Computed values

crystal; symmetry; case; theory; formation energy [eV]
Co4PdNi; No. 187; neutral Pd vacancy, relative to the pure elements, supercell of 54 atoms; PET-OMat-S (machine-learned potential); 0.79
ZrI4; C2/c; neutral I vacancy (site 3 of 4), 40-atom cell, Zr-rich; PET-OMat-S+D3(BJ) (machine-learned potential); 0.81